Calculated properties

Crystal & Space group & System & Functional & Remark & Result \\
\hline
near-interfacial V_O in model 2 of an amorphous SiO2/InGaZnO4 bilayer, both layers amorphous & - & layer: amorphous InGaZnO4, distance from interface 2: 6.4 Å, bonded atoms: 2 Ga + 1 In + 1 Zn, Fermi level: VBM of a-InGaZnO4, reference: O2 molecules & HISS & one site in one model; not checked against measurements & formation energy of the defect with charge q = 0 4.79 eV \\
PH on Ni-terminated δ-Ni2Si(100), axes b < a < c & - & - & RPBE//rev-vdW-DF2 & the same calculation in rev-vdW-DF2 missed its lab check & ΔE_form (ref. PH3(g) and H2(g)) -0.78 eV \\
O-site F in amorphous Ga-Zn mixed oxide ([Ga]:[Zn] = 5:1) & - & O site with O–Ga bonds of 1.81, 1.87 and 1.96 Å before defect formation, ε_F at the CBM, μ = ½E(F2) and ½E(O2) & r2SCAN & a learned potential made the glass; not checked against measurements; one site in one model; includes a lasting rearrangement of the glass & formation energy at charge -1 0.19 eV \\
AlCp adsorbed on Al-terminated Al3Ti(110) & - & - & rev-vdW-DF2 & this method missed its lab check & formation energy (against AlCp(g)) -1.94 eV; ΔE_f (vs. Al(s), CH4(g), H2(g)) 4.79 eV \\
SiHOH adsorbed on W(110) & - & - & optB88-vdW//rev-vdW-DF2 & the same calculation in rev-vdW-DF2 missed its lab check & formation energy referenced to gas-phase H2O, SiH4 and H2 -2.64 eV \\
tungsten carbide (WC) & No. 187 & neutral V_{W} & RPBE on r2SCAN geometries & not checked against measurements & formation energy referenced to bulk W 6.06 eV \\
cyclo[CCH2CHCHCHCHCHCH]* on Si-terminated PtSi(011) (lattice axes b < a < c) & - & - & optB88-vdW//rev-vdW-DF2 & the same calculation in rev-vdW-DF2 missed its lab check & ΔE_form (ref. CH4(g) and H2(g)) 7.81 eV \\
CH3C(C)CH adsorbed on Ru(0001) precovered with 9.8 O per nm² & - & 1.02 nm² cell & RPBE//rev-vdW-DF2 & the same calculation in rev-vdW-DF2 missed its lab check on clean surfaces & ΔE_form (ref. CH4(g) and H2(g)) 5.45 eV; adsorption energy difference from the bare surface (positive if weaker) 1.15 eV \\
O-site N in amorphous In-Zn mixed oxide ([In]:[Zn] = 1:5) & - & at an O site with original Zn–O bonds of 2.08 and 2.08 Å and In–O bonds of 2.20 and 2.31 Å, E_F at the CBM, referenced to ½N2 and ½O2 & HISS & a learned potential made the glass; not checked against measurements, and a related check on crystals missed; a single hole may be bound too weakly; one site in one model & formation energy at charge 0 4.87 eV \\
CH2CHCH2 on the Al/Co-terminated (110) surface of CoAl & - & - & rev-vdW-DF2 & this method missed its lab check & ΔE_form (ref. CH4(g) and H2(g)) 1.96 eV \\
missing O atom near the interface of amorphous HfO2 with amorphous InGa3Zn2O8 & - & interface 1, depth 2.0 Å into a-HfO2, CN(Hf) = 3, CN(Zn) = 1, Fermi energy at the a-InGa3Zn2O8 VBM, molecular O2 as reference & HISS & one site in one model; includes a wider rearrangement of the stack; a lower structure may be missing; not checked against measurements & formation energy of the defect with charge q = +2 -4.61 eV \\
an O vacancy holding one H in amorphous In-Sn-Zn oxide (In:Sn:Zn = 3:1:2) & - & mean over sites, Fermi level at the conduction band minimum, against ½O2 and ½H2 & HSE06 & a learned potential made the glass; not checked against measurements & formation energy at charge +1 2.59 eV \\
Sc(acac) adsorbed on Al/Sc-terminated Al3Sc(111) & - & acac: acetylacetonate & rev-vdW-DF2 & this method missed its lab check & E_f (vs. Sc(s), CH4(g), H2O(g), H2(g)) 1.99 eV \\
CH3CHC on the Si-terminated C49-TiSi2(021) surface (a < c < b) & - & - & optB88-vdW//rev-vdW-DF2 & the same calculation in rev-vdW-DF2 missed its lab check & ΔE_form (ref. CH4(g) and H2(g)) 2.62 eV \\
F on O's site in amorphous InGaZnO4 (cooled at 3 K/ps) & - & at an O site originally bonded to Zn at 1.97 Å, In at 2.10 Å, In at 2.27 Å, In at 2.45 Å, Fermi level at the conduction band minimum, against ½F2 and ½O2 & HISS & a learned potential made the glass; not checked against measurements; one site in one model; includes a lasting rearrangement of the glass & formation energy at charge -1 -0.45 eV \\
N on O's site in amorphous In-Zn oxide (In:Zn = 1:2) & - & at an O site originally bonded to In at 2.11 Å, In at 2.13 Å, In at 2.26 Å, In at 2.32 Å, Fermi level at the conduction band minimum, against ½N2 and ½O2 & HISS & a learned potential made the glass; not checked against measurements, and a related check on crystals missed; a single hole may be bound too weakly; one site in one model & formation energy at charge 0 5.22 eV \\
SiH adsorbed on Mo(321) & - & - & r2SCAN+rVV10//rev-vdW-DF2 & the same calculation in rev-vdW-DF2 missed its lab check; some starts fell apart, so it may be short-lived & ΔE_form (ref. SiH4(g) and H2(g)) -2.05 eV \\
CCHCHCHCHO on Ni(111) & - & - & optB88-vdW//rev-vdW-DF2 & the same calculation in rev-vdW-DF2 missed its lab check & formation energy referenced to gas-phase CH4, H2O and H2 5.48 eV \\
RhO(chd) adsorbed on Rh(111) & - & chd: 1,3-cyclohexadiene & RPBE//rev-vdW-DF2 & the same calculation in rev-vdW-DF2 missed its lab check & E_f (vs. Rh(s), CH4(g), H2O(g), H2(g)) 8.09 eV \\
RuCl(CO)/Al-terminated RuAl(100) with an C precoverage of 5.6 nm⁻² & - & slab area 1.07 × 10⁻¹⁴ cm² per cell & rev-vdW-DF2 & this method missed its lab check on clean surfaces; the surface itself rearranges; the layer rearranges into a higher form than its reference, and a lower one may exist & formation energy relative to Ru(s), CH4(g), H2O(g), HCl(g) and H2(g) 0.06 eV; adsorption energy difference from the bare surface (positive if weaker) -0.15 eV \\
oxygen vacancy in amorphous In–Ga–Zn–O (In:Ga:Zn = 1:1:2) & - & site average, E_F at the conduction-band edge, referenced to ½O2 & HSE06 (relaxed in HSE06) & a learned potential made the glass; not checked against measurements & formation energy at charge +2 3.68 eV \\
O_i in a-In-Ga-Zn-O (In:Ga:Zn = 4:1:1) & - & peroxide configuration when the defect charge is 0, one O coordinated by Zn (2.04 Å) and two In (2.20, 2.46 Å), the other by two In (2.10, 2.35 Å), Fermi energy at the conduction band edge, relative to ½O2 & HSE06 & a learned potential made the glass; not checked against measurements, and a related check on crystals missed; one site in one model & formation energy at charge 0 1.06 eV; formation energy at charge -2 -0.43 eV \\
interface-adjacent As vacancy in the Al2O3/In0.5Ga0.5As(001) heterostructure with a cation-terminated In0.5Ga0.5As surface & - & 4.8 Å into the In0.5Ga0.5As from interface 2, the lower cation-terminated (001) face of In0.5Ga0.5As against Al2O3, at a site bonded to 2 Ga + 2 In, Fermi level at the VBM of In0.5Ga0.5As, against grey As & HISS & one site in one model; includes a wider rearrangement of the stack; not checked against measurements & formation energy of the defect with charge q = -2 5.68 eV \\
H interstitial near the amorphous HfO2/amorphous InGaZnO4 interface & - & host a-HfO2, depth from interface 2: 5.6 Å, bonded neighbors: 1 O at q = +1, 2 Hf at q = -1, Fermi level: VBM of a-InGaZnO4, reservoir: H2 molecules & HSE06 & one site in one model; not checked against measurements & formation energy of the defect with charge q = +1 -3.27 eV; formation energy of the defect with charge q = -1 4.17 eV \\